We ran r2SCAN on ScCoZn3 (P-1) and found that its average net Bader charge per Sc atom is 1.49 e, its average net Bader charge per Co atom is -0.88 e and its average net Bader charge per Zn atom is -0.20 e.
We ran r2SCAN on benavidesite (Pb₄MnSb₆S₁₄) and found that its magnetic moment is 0.00 μB/atom.
We ran r2SCAN on NbIr8 (I4/mmm) and found that its stiffness coefficient c11 is 667 GPa, its stiffness coefficient c12 is 146 GPa, its stiffness coefficient c13 is 249 GPa, its stiffness coefficient c33 is 569 GPa, its stiffness coefficient c44 is 260 GPa and its stiffness coefficient c66 is 173 GPa.
We ran r2SCAN on Hf₃Co₂Zn₃ (P-62m, no. 189) and found that its bare Drude plasma energy is 3.36 eV, its minimum unscreened ħω_p over polarizations is 3.02 eV, its energy of the lowest plasmon mode is 15.85 eV, its absorptance averaged over the solar spectrum in the opaque limit is 41 %, its luminous transmittance T_lum for a 10 nm thin film is 22 % and its bandwidth of hyperbolic dispersion is 0.00 eV.
We ran r2SCAN+rVV10 shifted to the HSE06 gap on EuAtBr (Pnma, no. 62) and found that its static refractive index n(0) is 2.09, its optical permittivity ε_opt is 4.37, its refractive index at 589 nm is 2.15, its birefringence in the long-wavelength limit is 0.020, its birefringence at 589 nm is 0.024 and its Abbe number is 23.
We ran r2SCAN+rVV10 on Tl₅AgBr₂Cl₄ (Amm2, no. 38) and found that its closest Ag–Cl contact distance is 2.55 Å, its closest Tl–Cl contact distance is 3.04 Å and its closest Tl–Br contact distance is 3.22 Å.
When Y₄Ge₅Si₂ (P2/m, no. 10) is calculated with r2SCAN, the volume-normalised absorption cross-section of a small spherical particle in water over 400–700 nm is 14 μm²/μm³ and the volume-normalised absorption cross-section of a small spherical particle in water over 700–1350 nm is 4.1 μm²/μm³.
When Mg4Bi3 (I-43d) is calculated with r2SCAN+rVV10, the electron occupation of the 6s subshell per bismuth atom is 1.9, the occupied Bi 6s band centre relative to E_F is -10.82 eV, the electron occupation of the 6p subshell per bismuth atom is 4.6 and the occupied Bi 6p band centre relative to E_F is -2.36 eV.
When CsPbPS₄ (Pnma, no. 62) is calculated with HSE06, the calculated band gap E_g is 3.20 eV.
When RbScGa₂Cl₆ (R3, no. 146) is calculated with r2SCAN+SOC, the spin-orbit-induced spin splitting in the valence band is 0.00 meV and the magnitude of the conduction-band spin splitting is 0.00 meV.
When Mg₅RhAu₆ (Immm, no. 71) is calculated with r2SCAN, the ε_2^inter(0.5 eV) is 119, the ε_2^inter(0.75 eV) is 54, the ε_2^inter(1 eV) is 41, the ε_2^inter(1.25 eV) is 34, the ε_2^inter(1.5 eV) is 28 and the ε_2^inter(2 eV) is 19.
When Ca₆AgGa₅ (Cmmm, no. 65) is calculated with r2SCAN, the ε_2^inter(3 eV) is 7.4 and the ε_2^inter(5 eV) is 4.8.
We ran r2SCAN+U+rVV10 on CsPb₂VI₈ (P-1, no. 2) and found that its electron occupation of the 5p subshell per cesium atom is 6.0, its band center ε_5p − E_VBM of occupied Cs states is -7.63 eV, its electron occupation of the 6s subshell per lead atom is 2.0, its band center ε_6s − E_VBM of occupied Pb states is -7.06 eV, its electron occupation of the 6p subshell per lead atom is 1.6 and its electron occupation of the 3d subshell per vanadium atom is 3.5.
When OsSbAs (Pmn2₁, no. 31) is calculated with r2SCAN, the m_e* (DOS) is 1.4 m_0, the CB effective density of states at 300 K is 4.1e+19 cm^-3, the energy difference between the first and second conduction bands is 0.45 eV, the hole effective mass is 1.0 m_0, the valence band DOS mass is 4.3 m_0 and the VB effective density of states at 300 K is 2.2e+20 cm^-3.
When K₃PO₃S (P2₁/m, no. 11) is calculated with r2SCAN shifted to the HSE06 gap, the direct-transition absorption onset at α = 1 × 10⁴ cm⁻¹ is 5.53 eV, the calculated E_onset − E_g is 0.29 eV, the direct-transition absorption onset at α = 10 × 10⁴ cm⁻¹ is 6.45 eV, the linear absorption coefficient (direct transitions, 589 nm) is 0.00 per μm and the ideal solar conversion efficiency of a 0.5 micron thick PV cell without phonon-assisted absorption is 0.0 %.
We ran r2SCAN+rVV10 on MgCuSn2As4 (I-4) and found that its real part of the dielectric function at 633 nm is 8.6 and its ε″(633 nm) is 8.8.
We ran r2SCAN+rVV10 on CsLiHg₂Br₆ (R-3, no. 148) and found that its convex hull distance ΔE_hull is 46 meV atom⁻¹, its energy of cohesion is 2.34 eV/atom, its density is 4.74 g/cm^3 and its E_form (SOC) is -1.052 eV/atom.
When ScTiAs (P4/nmm, no. 129) is calculated with r2SCAN, the electron occupation of the 3d subshell per scandium atom is 2.0, the occupied Sc 3d band centre relative to E_F is -1.91 eV, the electron occupation of the 3d subshell per titanium atom is 3.0, the occupied Ti 3d band centre relative to E_F is -1.54 eV, the electron occupation of the 4s subshell per arsenic atom is 1.5 and the occupied As 4s band centre relative to E_F is -11.83 eV.
We ran r2SCAN on GaAl₂C (R-3m, no. 166) (remark: metallic, and in good metals electrons carry most of the heat) and found that its K/μ is 1.88, its longitudinal sound velocity is 7.04 km/s, its S-wave velocity V_S is 3.93 km/s, its average sound velocity is 4.37 km/s, its Debye temperature θ_D is 532 K and its minimal lattice thermal conductivity (k_min) is 1.4 W/mK.
When Mn₂CrSe₃S (Cm, no. 8) is calculated with r2SCAN, the volume scaling exponent of the magnetic moment is 0.34 and the bulk modulus is 57.1 GPa.
When TaTe₅ (Cmcm, no. 63) is calculated with r2SCAN+rVV10, the formation energy per atom is -0.18 eV/atom.
When CsBaUCl₆ (P-31c, no. 163) is calculated with r2SCAN+U, the closest U–Cl contact distance is 2.78 Å, the closest Ba–Cl contact distance is 3.07 Å and the closest Cs–Cl contact distance is 3.52 Å.
We ran r2SCAN on MoCr₂Ir₅ (Fmm2, no. 42) and found that its volume is 14.0 Å³ per atom.
We ran r2SCAN on Ti2Fe3Ga (P63/mmc) (remark: metallic, and in good metals electrons carry most of the heat) and found that its K/μ is 1.66, its longitudinal sound velocity is 6.10 km/s, its S-wave velocity V_S is 3.52 km/s, its average sound velocity is 3.91 km/s, its Debye temperature θ_D is 489 K and its minimal lattice thermal conductivity (k_min) is 1.3 W/mK.